Simulation summary

Calculations on W substituting for Ga in α-GaN (charge +1, spin 1, about C3v symmetry, nucleus: Ga with 4 N at 1.93 to 1.98 Å, 3.24 Å from the atom with the most spin, mean of 6 alike) with HSE06 (remark: the isotropic part lacks core polarization) yield a ⁶⁹Ga A-tensor eigenvalue of least magnitude of 51.5 MHz, a gallium-69 hyperfine parameter along the principal axis of second-strongest coupling of 51.7 MHz and a ⁶⁹Ga A-tensor eigenvalue of largest magnitude of 59.6 MHz.

Calculations on Zn substituting for Ga adjacent to Zn substituting for Ga in beta-Ga2O3 (charge -1, spin 1/2, on the Ga site with 4 O at a mean 1.84 Å and the Ga site with 4 O at a mean 1.84 Å, about Cs symmetry, nucleus: Ga with 6 O at 1.93 to 2.08 Å, 1.97 Å from the atom with the most spin) with HSE06 (remark: the isotropic part lacks core polarization) yield a ⁶⁹Ga A-tensor eigenvalue of least magnitude of -65.9 MHz, a gallium-69 hyperfine parameter along the principal axis of second-strongest coupling of -67.2 MHz and a ⁶⁹Ga A-tensor eigenvalue of largest magnitude of -67.9 MHz.

Calculations on Ag substituting for Ga in zinc-blende GaAs (charge -1, spin 1/2, about C1 symmetry, nucleus: Ga with 4 As at 2.43 to 2.47 Å, 2.43 Å from the atom with the most spin) with HSE06 (remark: sensitive to the k-mesh; the isotropic part lacks core polarization) yield a ⁶⁹Ga A-tensor eigenvalue of least magnitude of -29.4 MHz, a gallium-69 hyperfine parameter along the principal axis of second-strongest coupling of -35.6 MHz and a ⁶⁹Ga A-tensor eigenvalue of largest magnitude of -37.6 MHz.